## GaAl₆As₅Sb₂ (R3m), -0.8% (0001) biaxial strain
DFT (PBEsol) results
lattice parameter a: 4.081 Å
c-axis lattice parameter: 70.91 Å
mass per unit volume: 4.139 g/cm³
average nearest-neighbor distance ⟨d_NN⟩: 2.482 Å
shortest bond length from Al to its first coordination sphere: 2.459 Å
longest Al bond length in the first coordination shell: 2.654 Å

## Ge₃SSeTe (Cm), uniaxially strained by +2.4% along [001]
DFT (PBE) results
lattice parameter a: 17.62 Å
lattice constant b: 3.978 Å
c-axis lattice parameter: 4.380 Å
mass per unit volume: 4.986 g/cm³
average nearest-neighbor distance ⟨d_NN⟩: 2.611 Å
shortest bond length from S to its first coordination sphere: 2.490 Å

## Mo4Se3Te5 (Pm), -1% biaxial strain in the (001) plane
rev-vdW-DF2 results
lattice parameter a: 5.907 Å
lattice constant b: 3.412 Å
c-axis lattice parameter: 13.77 Å
mass per unit volume: 7.529 g/cm³
average nearest-neighbor distance ⟨d_NN⟩: 2.618 Å
shortest bond length from Mo to its first coordination sphere: 2.538 Å

## Li₂AgP (P6₃/mmc), pressurized to 3 GPa
DFT (r2SCAN) results
lattice parameter a: 4.276 Å
c-axis lattice parameter: 7.439 Å
mass per unit volume: 4.307 g/cm³
average nearest-neighbor distance ⟨d_NN⟩: 2.468 Å
shortest bond length from Ag to its first coordination sphere: 2.469 Å
longest Ag bond length in the first coordination shell: 2.768 Å